DFT results

At the LAK on r²SCAN geometries level, an O atom (neighbours Ga at 1.80 Å (which has 4 O), Ga at 1.83 Å (4 O); 2.56 Å from the defect) at interstitial H (charge -1; as H on metal; nearest metals Ga at 1.7 Å, Zn at 1.9 Å, Ga at 2.5 Å, Ga at 2.6 Å and Ga at 3.2 Å) in amorphous multicomponent oxide with In, Ga and Zn cations in a mole ratio of 1:4:1 (remark: such values missed their lab check; a learned potential made the glass; usually not the lowest form at this charge) shows a ¹⁷O quadrupolar coupling constant C_Q of -5.87 MHz and an asymmetry parameter η of the electric field gradient tensor of 0.43.
According to LAK on r²SCAN geometries, an O atom (bonded to 1 In, 1 Ga and 2 Zn; 2.77 Å from the defect) at interstitial H (charge -1; as H on metal; nearest metals In at 1.9 Å, In at 2.5 Å, In at 2.5 Å, Zn at 2.5 Å and Ga at 2.7 Å) in amorphous multicomponent oxide with In, Ga and Zn cations in a mole ratio of 2:1:3 (remark: such values missed their lab check; a learned potential made the glass; usually not the lowest form at this charge) has a ¹⁷O quadrupolar coupling constant C_Q of 3.12 MHz.
According to HSE06 on r²SCAN geometries, an O atom (bonded to 2 Ga and 1 Zn; 2.77 Å from the defect) at an O vacancy holding one H (charge -1; as H on metal; the missing O was bonded to 4 Zn; nearest metals Zn at 1.6 Å, Zn at 1.8 Å, Zn at 1.8 Å, Zn at 2.3 Å and Zn at 3.1 Å) in amorphous multicomponent oxide with In, Ga and Zn cations in a mole ratio of 1:3:6 (remark: such values missed their lab check; a learned potential made the glass; metals trap two of the electrons, and in HSE06 such forms are almost never as stable as charge +1) has a ¹⁷O quadrupolar coupling constant C_Q of 5.72 MHz.
According to DFT (r2SCAN), an O atom (bonded to 2 In and 1 Ga at 1.84 to 2.13 Å) in amorphous indium gallium oxide with an atomic In:Ga ratio of 2:1 (pristine structure from quench run 8) (remark: such values missed their lab check; a learned potential made the glass) has a ¹⁷O quadrupolar coupling constant C_Q of 6.15 MHz and an asymmetry parameter η of the electric field gradient tensor of 0.25.